PBEsol predicts that Mg2GeSiO6 (R3) (+1% biaxial strain in the (0001) plane) has an a of 4.910 Å, a c of 13.59 Å, a density of 4.307 g/cm^3, an average nearest-neighbor distance of 1.863 Å, a minimum first-shell distance around Si of 1.785 Å and a distance from silicon to the furthest atom in its first coordination sphere of 1.852 Å.

PBEsol gives TaCrN2 (P4/mmm) (+1.5% biaxial strain in the (001) plane) an a of 3.073 Å, a c of 4.204 Å, a density of 10.91 g/cm^3, an average nearest-neighbor distance of 2.102 Å, a minimum first-shell distance around N of 2.102 Å and a distance from nitrogen to the furthest atom in its first coordination sphere of 2.173 Å.

PBE predicts that Cd₂Cl₆LiRb (P4/mmm, #123) (under an applied pressure of 3 GPa) has an a of 5.093 Å, a c of 10.17 Å, a density of 3.335 g/cm^3, an average nearest-neighbor distance of 2.746 Å and a Cd-site bond length averaged over the 6 nearest neighbours of 2.547 Å.

PBEsol predicts that NbP₂Ta (Cm, #8) (-0.8% biaxial strain parallel to (010)) has an a of 11.68 Å, a unit-cell parameter b of 3.334 Å, a c of 9.882 Å, a density of 9.060 g/cm^3, an average nearest-neighbor distance of 2.507 Å and a minimum first-shell distance around Ta of 2.503 Å.

PBEsol predicts that CNTa₄ (P31m, #157) has an a of 5.313 Å, a c of 9.801 Å, a density of 15.59 g/cm^3 and an average nearest-neighbor distance of 2.151 Å.

PBEsol predicts that wurtzite beryllia (P6₃mc, #186) (uniaxially strained by +0.8% along [0001]) has an a of 2.693 Å, a c of 4.413 Å, a density of 2.998 g/cm^3, an average nearest-neighbor distance of 1.647 Å, a minimum first-shell distance around O of 1.647 Å and a distance from oxygen to the furthest atom in its first coordination sphere of 1.663 Å. Experimentally, unstrained BeO (P63mc) has a density of 3 g/cm³ (fiber). Experimentally, unstrained BeO (wurtzite, P63mc) has a = 2.698, c = 4.38 Å (298 K).

PBE gives In2SbAs (P-4m2) (+1% biaxial strain in the (001) plane) an a of 4.584 Å, a c of 6.335 Å, a density of 5.317 g/cm^3, an average nearest-neighbor distance of 2.758 Å, a minimum first-shell distance around Sb of 2.847 Å and a distance from antimony to the furthest atom in its first coordination sphere of 2.847 Å.

rVV10 gives BiGeS₇Sb₃ (P3m1, #156) (under an applied pressure of 2 GPa) an a of 3.946 Å, a c of 21.14 Å, a density of 5.075 g/cm^3, an average nearest-neighbor distance of 2.732 Å, a minimum first-shell distance around Sb of 2.690 Å and a distance from antimony to the furthest atom in its first coordination sphere of 2.929 Å.